{"formula": "CsYSnCl₆", "sg": "P312", "case": "biaxially strained by -2.25% in the (0001) plane", "xc": "r²SCAN+SOC", "ΔE vs. the undeformed cell [meV/atom]": 3.028, "mean biaxial stress (tension positive) [GPa]": -0.563}